Task: estimate the r²SCAN result for Cl interstitial in amorphous Ga-Zn-O (Ga:Zn = 2:1) (charge -1, as a chloride ion, with Cl bonded to Zn at 2.28 Å, Zn at 2.71 Å, Zn at 2.82 Å) (remark: a learned potential made the glass).
Answer: highest harmonic wavenumber of the defect's atoms, with the host held 274 cm-1 and Bader charge of that Cl -0.67 e

Q: What does r²SCAN give for O at an interstitial site in amorphous In-Ga-Zn oxide (In:Ga:Zn = 4:2:3 at. ratio) (charge -2, as an oxide ion, with O bonded to Zn at 2.02 Å, Zn at 2.03 Å, In at 2.22 Å, In at 2.26 Å) (remark: a learned potential made the glass)?
A: The highest harmonic wavenumber of the defect's atoms, with the host held is 478 cm-1 and the Bader charge of that O is -1.28 e.